Calculated properties

transition-state theory on rev-vdW-DF2//r2SCAN+rVV10 run on bare tungsten(110), reaction AlMe3 → AlMe2* + Me* (AlMe3 = trimethylaluminium) at a full inhibitor layer of butanethiol (bound by BuSH → C4H9* + S* + ½ H2; 2.7 per nm²), less one molecule per cell,, 1.48 nm² periodic slab, gas held at 10 Pa (remark: not checked against measurements; from a constrained structure, not a true saddle; the product can fall back, so it assumes a further step that takes 1 s; with estimated vibrations) finished: log10 of the net rate per site in s⁻¹, ignoring competing reactions (150 °C) = 4.0, log10 of the net rate per site in s⁻¹, ignoring competing reactions (250 °C) = 3.3, log10 of the net rate per site in s⁻¹, ignoring competing reactions (350 °C) = 1.0